Simulation summary

Calculations on Fd-3m La2Zr2O7(110)/Pnma Sb2S3(100) with r²SCAN+rVV10 yield a separation work of 0.61 J/m2, a minimum distance across the interface d_min of 2.10 Å and an interface dipole potential of -0.93 eV.
Calculations on Pmmn Cu3Ge(001)/Fm-3m Ir2P(110) with r²SCAN+rVV10 yield a separation work of 2.77 J/m2, a minimum distance across the interface d_min of 2.35 Å and a contact potential difference Φ(Cu3Ge) − Φ(Ir2P) of -0.39 eV.
With r²SCAN+rVV10, we obtain for P-6m2 TaN(10-10)/Fm-3m MgO(100) (remark: this method failed a lab check: work of separation) a separation work of 2.31 J/m2.
Calculations on Pd(111) deposited on ScB2(10−11) (aluminium diboride type) with r²SCAN+rVV10 (remark: this method failed its lab check) yield an ideal work of separation (W_sep) of 3.97 J/m2, a work of adhesion W_ad (at most 2γ_metal) of 3.78 J/m2 and a wetting angle of 0 °.
With r²SCAN+rVV10, we obtain for I-42d AgInSe2(110)/Pnma PbCl2(101) a separation work of 0.49 J/m2, a minimum distance across the interface d_min of 2.57 Å and an interface dipole potential of 0.53 eV.
Calculations on Mg(0001) deposited on V-terminated VB2(0001) (aluminium diboride type) with r²SCAN+rVV10 yield an ideal work of separation (W_sep) of 2.76 J/m2, a work of adhesion W_ad (at most 2γ_metal) of 1.33 J/m2, a wetting angle of 0 ° and an interface spacing of 2.40 Å.
With r²SCAN+rVV10, we obtain for Hf(0001) deposited on C-terminated Ti3AlC(111) (antiperovskite type) an ideal work of separation (W_sep) of 4.63 J/m2, a work of adhesion W_ad (at most 2γ_metal) of 4.33 J/m2, a wetting angle of 0 ° and an interface spacing of 1.25 Å.
Calculations on NiAl(110) deposited on ScB2(10−11) (aluminium diboride type) with r²SCAN+rVV10 yield an ideal work of separation (W_sep) of 2.93 J/m2, a work of adhesion W_ad (at most 2γ_metal) of 2.93 J/m2, a wetting angle of 62 ° and an interface spacing of 1.83 Å.
Calculations on Sr(001) deposited on Zr-terminated ZrB2(0001) (aluminium diboride type) with r²SCAN+rVV10 yield an ideal work of separation (W_sep) of 1.63 J/m2, a work of adhesion W_ad (at most 2γ_metal) of 0.84 J/m2, a wetting angle of 0 ° and an interface spacing of 3.18 Å.
Calculations on Fm-3m Li2Se(110)/Pbam Ca2SnO4(010) with r²SCAN+rVV10 yield a separation work of 1.33 J/m2, a minimum distance across the interface d_min of 1.98 Å and an interface dipole potential of 0.02 eV.
Calculations on CoAl(110) deposited on VSi-terminated V3Si(001) (A15 type) with r²SCAN+rVV10 yield an ideal work of separation (W_sep) of 4.32 J/m2, a work of adhesion W_ad (at most 2γ_metal) of 4.32 J/m2, a wetting angle of 52 ° and an interface spacing of 2.02 Å.
Calculations on NiAl(110) deposited on Ti-terminated Ti2GaC(0001) (211 MAX type) with r²SCAN+rVV10 yield an ideal work of separation (W_sep) of 4.19 J/m2, a work of adhesion W_ad (at most 2γ_metal) of 4.00 J/m2, a wetting angle of 0 ° and an interface spacing of 2.27 Å.